Calculated properties

| Compound | Space group | Method | Result |
|---|---|---|---|
| hexagonal Laves phase Be₂V | - | DFT-r2SCAN | density of states within about 0.4 eV of the Fermi level 0.740 states/eV per atom |
| AgIn3P2Se2 | P-4m2 | DFT-r2SCAN | lowest optical phonon at the zone centre (negative if imaginary) 27.77 cm⁻¹ |